{"compound": "Cu2MoWO7", "space_group": "P-1", "method": "DFT-r2SCAN", "average distance between W and its 4 nearest neighbours [angstrom]": 1.836}